DFT results

compound  system  functional  remark  result
Ru/Si-terminated CsCl-type RuSi(110) precovered with 8.2 Si per nm², with SiH2 adsorbed  0.97 nm² cell  optB88-vdW//rev-vdW-DF2  the same calculation in rev-vdW-DF2 missed its lab check on clean surfaces  formation energy (against SiH4(g) and H2(g)) -0.95 eV; change in adsorption energy from the clean surface (positive if weaker) -0.24 eV
pristine Ir(111)  ordered monolayer of the alcohol C12H26O (R-OH → RO* + ½ H2, R = dodecyl), 3.93 molecules per nm², 1 per cell  rev-vdW-DF2  not checked against measurements  work function of the uncoated surface 5.78 eV